DFT results

According to optB88-vdW//rev-vdW-DF2, a SiCl3OH surface species on tetragonal MoSi2(110) with Mo and Si in the outermost layer (remark: the same calculation in rev-vdW-DF2 missed its lab check on binding energies) has an adsorption Gibbs free energy ΔG_ads(T, p) at T = 200 °C and p = 10 Pa, harmonic approximation of -0.46 eV, an adsorption Gibbs free energy ΔG_ads(T, p) at T = 300 °C and p = 10 Pa, harmonic approximation of -0.20 eV and an adsorption Gibbs free energy ΔG_ads(T, p) at T = 400 °C and p = 10 Pa, harmonic approximation of 0.05 eV.

According to RPBE//rev-vdW-DF2, O2 adsorbed on the W (110) facet (remark: the same calculation in rev-vdW-DF2 missed its lab check on binding energies; some starts fell apart, so it may be short-lived) has an adsorption Gibbs free energy ΔG_ads(T, p) at T = 200 °C and p = 10 Pa, harmonic approximation of -0.02 eV, an adsorption Gibbs free energy ΔG_ads(T, p) at T = 300 °C and p = 10 Pa, harmonic approximation of 0.21 eV and an adsorption Gibbs free energy ΔG_ads(T, p) at T = 400 °C and p = 10 Pa, harmonic approximation of 0.43 eV.

At the r²SCAN+rVV10//rev-vdW-DF2 level, SiF4 on a NiSi(010) surface terminated by both Ni and Si atoms (indexed with b < a < c) (remark: the same calculation in rev-vdW-DF2 missed its lab check on binding energies) shows an adsorption Gibbs free energy ΔG_ads(T, p) at T = 200 °C and p = 10 Pa, harmonic approximation of 0.80 eV, an adsorption Gibbs free energy ΔG_ads(T, p) at T = 300 °C and p = 10 Pa, harmonic approximation of 1.01 eV and an adsorption Gibbs free energy ΔG_ads(T, p) at T = 400 °C and p = 10 Pa, harmonic approximation of 1.22 eV.

According to rev-vdW-DF2, SiBr3Cl adsorbed on the silicon-terminated (021) face of the C49 polymorph of TiSi2 (a axis shortest, b axis longest) (remark: this method missed its lab check on binding energies) has an adsorption Gibbs free energy ΔG_ads(T, p) at T = 200 °C and p = 10 Pa, harmonic approximation of 0.87 eV, an adsorption Gibbs free energy ΔG_ads(T, p) at T = 300 °C and p = 10 Pa, harmonic approximation of 1.13 eV and an adsorption Gibbs free energy ΔG_ads(T, p) at T = 400 °C and p = 10 Pa, harmonic approximation of 1.39 eV.